Calculated properties

WC predicts that MgGePAs (I2<sub>1</sub>2<sub>1</sub>2<sub>1</sub>) has a calculated bandgap of 1.13 eV.